Calculations on Ni3Zn4 (P6_3/m, no. 176) with PBEsol+DMFT at 600 K with a fixed double counting, paramagnetic yield a computed paramagnetic-phase band gap from dynamical mean-field theory of 0.0 eV, a m*/m_band (DMFT) of 1.37, a DMFT Sommerfeld coefficient C_el/T per formula unit of 9.6 mJ/(mol K²), a largest equal-time local moment ⟨m_z²⟩^(1/2) from dynamical mean-field theory (DMFT) of 0.92 μ_B and a maximum persistent local magnetic moment along one axis in the paramagnetic state (DMFT) of 0.10 μ_B.